First-principles data

[r²SCAN] Ga3AlP4 (space group P-43m), N on P's site, an ordered alloy: net atomic charge of N from Bader analysis, defect charge state 0 = -1.76 e